Simulation summary

α-Al2O3 (space group R-3c), Cl_O-La_Al associate
functional: PBE0
(+2/+1) double donor level above the valence band: 0.96 eV

trigonal F6 Mo1 Rb2 (space group P-3m1)
functional: r2SCAN + spin-orbit coupling
magnetocrystalline anisotropy energy per unit volume: -3.37 MJ/m³
magnetic anisotropy ΔE: -3.2 meV per magnetic atom

rhombohedral Cu3 K3 P2 (space group R-3m), free holes
functional: HSE06 + spin-orbit coupling
maximum PF/τ at 300 K: 26 ×10¹⁰ W/(m K² s)
maximum PF/τ at 600 K: 46 ×10¹⁰ W/(m K² s)
maximum PF/τ at 900 K: 53 ×10¹⁰ W/(m K² s)

rhombohedral Au3 Ir3 La8 Rh1 (space group R-3m), 197Au Mössbauer parameters
functional: r²SCAN
quadrupole splitting ΔEQ of Au: -0.23 mm/s
principal EFG component Vzz at the Au site: -2.19 ×10²¹ V/m²
EFG asymmetry parameter η at the Au site: 0.10